According to CHGNet 0.3.0 (machine-learned potential), SrCaCu2O4 (I4/mmm) (-0.5% biaxial strain in the (001) plane) has an energy relative to the unstrained cell of 0.615 meV/atom and a mean in-plane stress, positive in tension of -1.552 GPa.

According to PET-OMAD-S (machine-learned potential), W3Al (Immm) (+3.6% uniaxial strain along [001], other dimensions held) has an energy relative to the unstrained cell of 20.90 meV/atom and a uniaxial stress, positive in tension of 11.68 GPa.

According to MACE-MPA-0 (machine-learned potential), tetragonal ordered Ge0.5Si2.5N4 (#82) (+3% (001) biaxial strain, out-of-plane dimension fixed) has an energy relative to the unstrained cell of 28.65 meV/atom and a mean in-plane stress, positive in tension of 14.29 GPa.

According to Tersoff (force field), 8H-SiC (-0.8% (0001) biaxial strain) has an energy relative to the unstrained cell of 2.369 meV/atom and a mean in-plane stress, positive in tension of -4.907 GPa.

At the MACE-MPA-0 (machine-learned potential) level, tetragonal Ta2RuFePb4O12 (#139) (-3% strain along [100], no Poisson relaxation) shows an energy relative to the unstrained cell of 10.55 meV/atom and a uniaxial stress, positive in tension of -8.772 GPa.

According to LAK, trigonal ZnGeN2 (#156) (+0.75% (0001) biaxial strain) has an energy relative to the unstrained cell of 1.446 meV/atom and a mean in-plane stress, positive in tension of 2.788 GPa.

According to PBEsol, tetragonal AgMn3N (#115) (+2% (001) biaxial strain, out-of-plane dimension fixed) (remark: doubtful) has an energy relative to the unstrained cell of 8.570 meV/atom.

According to SevenNet-0 (machine-learned potential), orthorhombic NiTiGe2 (#31) (-2.25% strain along [100], no Poisson relaxation) (remark: doubtful: it relaxed to a cell whose proportions differ from the given one's by over 8%) has an energy relative to the unstrained cell of 5.433 meV/atom and a uniaxial stress, positive in tension of -5.399 GPa.

According to PET-OMat-S (machine-learned potential), monoclinic Sn2Fe5HfGe2 (#8) (+3% (100) biaxial strain) has an energy relative to the unstrained cell of 17.67 meV/atom and a mean in-plane stress, positive in tension of 5.495 GPa.

According to SevenNet-l3i5 (machine-learned potential), tetragonal NiPt2Co2Fe5 (#123) (+1% [110] uniaxial strain) (remark: doubtful: it relaxed to a cell whose proportions differ from the given one's by over 8%) has an energy relative to the unstrained cell of 0.195 meV/atom and a uniaxial stress, positive in tension of 0.499 GPa.

At the r²SCAN level, hexagonal Co6ZrGe3Si3 (#187) (+2.4% (0001) biaxial strain) shows an energy relative to the unstrained cell of 14.68 meV/atom and a mean in-plane stress, positive in tension of 7.678 GPa.

At the PBE level, SnGe2SiO8 (Pmmm) (-0.75% biaxial strain in the (001) plane) shows an energy relative to the unstrained cell of 2.538 meV/atom and a mean in-plane stress, positive in tension of -4.951 GPa.

At the rigid-ion Morse (force field) level, Mg3ZnO4 (R-3m) (-2.25% biaxial strain in the (10-10) plane) shows an energy relative to the unstrained cell of 11.08 meV/atom and a mean in-plane stress, positive in tension of -8.701 GPa.

At the PET-OMat-S (machine-learned potential) level, tetragonal PdCo4Fe5 (#123) (+0.5% (001) biaxial strain) shows an energy relative to the unstrained cell of 0.245 meV/atom and a mean in-plane stress, positive in tension of 0.652 GPa.

According to SevenNet-l3i5+D3(BJ) (machine-learned potential), trigonal ordered W0.75Mo0.25S0.75Se1.25 (#156) (-3% [11-20] uniaxial strain) has an energy relative to the unstrained cell of 7.332 meV/atom and a uniaxial stress, positive in tension of -4.153 GPa.

At the PET-OMAD-S (machine-learned potential) level, wurtzite-derived MgGeN2 (-0.75% (001) biaxial strain) shows an energy relative to the unstrained cell of 1.353 meV/atom and a mean in-plane stress, positive in tension of -2.484 GPa.